{"formula": "tantalum tungsten arsenide (TaWAs₂)", "sg": "No. 25", "case": "under biaxial strain of -3.6% in the (100) plane", "xc": "PET-OMat-S (machine-learned potential)", "remark": "without LO-TO splitting", "highest-frequency Γ mode without LO–TO splitting [1/cm]": 279}